When one impact of a neutral 25 eV Ar atom on Si(100)-(2×1), with one Br on each dimer atom (incident along the normal, aimed at a point 0.1 Å from the highest Si atom, on a line that passes 0.77 Å from Br 2.1 Å above the top and 0.10 Å from Si at the top, slab at 0 K, depths below the host's highest atom, negative above it) is calculated with r²SCAN molecular dynamics (remark: one trajectory, not a mean), the gain in potential energy (at 1.2 fs) is -0.01 eV, the gain in potential energy (at 7.1 fs) is 0.04 eV, the gain in potential energy (at 13 fs) is 0.73 eV, the gain in potential energy (at 19.2 fs) is 5.05 eV, the gain in potential energy (at 26.9 fs) is 14.56 eV and the gain in potential energy (at 28.7 fs) is 13.59 eV.